First-principles data

Sr2Au6Ge (Fm-3m), on the lattice of Sr2Au6Sn / TPSS / average DOS within approximately ±0.2 eV of the Fermi level: 0.330 states/eV per atom
barium calcium gold arsenide (BaCaAu2As2) (P-3m1) / PET-OMat-S (machine-learned potential) (remark: without LO-TO splitting) / top zone-centre optical mode: 174 cm⁻¹